formula	system	functional	change in the cation's energy on relaxing from the neutral's geometry [eV]
gaseous SH(NMe2)	name: (dimethylamido)hydridosulfur	ωB97M-V//ωB97X-D3(BJ)	-1.32